Calculated properties

HSE06 gives F2TeTh (Pmmn, no. 59) (uniaxially strained by -1.6% along [001]) a calculated smallest valence-to-conduction band gap at the same k-point of 2.148 eV, an elastic strain energy of 1.314 meV per atom and a uniaxial stress σ (positive in tension) of -1.359 GPa.
mBJ gives LiCd2GaO4 (I-42m) a calculated smallest valence-to-conduction band gap at the same k-point of 2.906 eV.